Calculated properties

Crystal	Symmetry	Theory	ΔE_f [eV/atom]
Bi3LaO4I4	Amm2	vdW-DF3-opt2	-1.53
AlBe2LiSe4	Pc	r²SCAN	-1.07
Pb2TlO2Cl3	C2/m	optB86b-vdW	-1.15
Cu4La4O4Se3S	P4mm	r²SCAN	-2.23